First-principles data

Q: What does rev-vdW-DF2 give for AlClI3 adsorbate on D0₂₃-type ZrAl3(110), Al termination (remark: some starts fell apart, so it may be short-lived)?
A: The shortest I–Al bond length between adsorbate and surface is 2.89 Å, the Al-Cl bond length of the adsorbed species is 2.11 Å and the longest intra-adsorbate Al-I bond length is 2.61 Å.